Calculated properties

Formula & Symmetry & System & Theory & Work function [eV] \\
\hline
BaPdTl & Pbcm & (102) surface & r²SCAN & 2.68 \\
(22$\bar{1}$) C$_4$Hf$_4$Zr surface & No. 2 & - & r²SCAN & 3.42 \\
(010) TaTe$_3$ surface & No. 63 & - & vdW-DF-cx & 4.91 \\
Pt5CdP & P4/mmm & (001) surface & r²SCAN & 5.39 \\